Computed values

W(100) without adsorbates, one impact of a neutral 25 eV He atom, incident along the normal, on a line that passes 1.81 Å from W at the top and 1.89 Å from W at the top, slab at 0 K | r2SCAN molecular dynamics (remark: the total energy wasn't well conserved; one trajectory, not a mean) | energy of the most energetic W recoil in the target: 1.87 eV